DFT results

Task: estimate the r2SCAN result for a (100)-oriented surface of Cu5Rh2 [C2/c] (slab thickness = 11.4 Å).
Answer: density of states within about 0.2 eV of the Fermi level 1.028 states/eV per atom

Q: What does HSE06 give for bismuth incorporated on the tellurium sublattice (BiTe) in HgSe3TeZn3 [P3m1] (substituted fraction x = 1/4) (remark: doubtful: it includes the strain energy of another functional's geometry)?
A: The substitution energy is 1.27 eV.

Q: What does rev-vdW-DF2 give for Sr2MgRh4As3 [C222]?
A: The density of states within about 0.4 eV of the Fermi level is 0.561 states/eV per atom.

Q: What does PET-OMat-S (machine-learned potential) give for tin incorporated on the magnesium sublattice (SnMg) (13-fold site) in GaMg2 [P-62m] (substituted fraction x = 1/18)?
A: The substitution energy is 0.26 eV.

Q: What does PBEsol give for a neutral Mg vacancy in Mg2Ga5 [I4/mmm] (28-atom cell)?
A: The density of states within about 0.4 eV of the Fermi level is 0.308 states/eV per atom.

Task: estimate the HISS result for Rb2K2OBr2 [I4/mmm].
Answer: theoretical band gap 2.74 eV

Q: What does PBEsol give for a (100)-oriented film of Ge2Ir2Tb (ca. 8 Å thick, outermost iridium exchanged for platinum)?
A: The magnetic moment is 1.16 μB/atom.

Task: estimate the PBEsol result for the (010) surface of TlCNS [Pbcm] (10.0 Å film).
Answer: ionization potential 5.62 eV

Task: estimate the PBEsol result for La3N3Pd2Si2 [I4/mmm] (remark: without LO-TO splitting).
Answer: highest zone-center phonon 808 cm-1

Task: estimate the r2SCAN result for molybdenum incorporated on the silicon sublattice (MoSi) in O3SiSr [Pm-3m] (substituted fraction x = 1/8).
Answer: lattice constant a 3.707 Å, mean distance from the doped site to its 6 nearest neighbours 1.996 Å and change in volume per atom 4.089 %

Task: estimate the r2SCAN result for a (110)-oriented surface of Al4Ni3Ru2Ti [P4mm] (slab thickness = 4.2 Å).
Answer: theoretical band gap 0.00 eV

Task: estimate the r2SCAN+D3(BJ)-ATM result for a neutral missing gold atom (VAu) in AuInTe2 [Pbcn] (32-atom cell, μi = μi(pure element)) (remark: doubtful).
Answer: formation energy 0.68 eV